Q: What does r2SCAN+rVV10 give for GaSn3S7 in R-3, No. 148?
A: The work function difference ΔΦ between the two faces of a free-standing layer is 0.00 eV.

Task: estimate the r2SCAN+rVV10 result for SnS2 in P63/mmc, No. 194.
Answer: work function difference ΔΦ between the two faces of a free-standing layer 0.00 eV

Task: estimate the r2SCAN+rVV10 result for alpha-SnS.
Answer: work function difference ΔΦ between the two faces of a free-standing layer 0.00 eV